First-principles data

We ran band alignment (HSE06, as a correction to r2SCAN+rVV10) on the elpasolite Cs₂F₆NaSc (111) surface (remark: about 1.0 eV more on a face of like energy) and found that its HSE06 limiting driving force for water splitting at pH 7 on the most stable surface is 2.73 eV.